DFT results

formula  system  method  closest-contact distance between adsorbate P and surface S atoms not bonded to each other [Å]  largest change in P-H bond length on adsorption [Å]
PH3 on an isolated monolayer of WS2  molecular adsorption, coverage 0.72 nm⁻²  r2SCAN+rVV10  3.48  0.002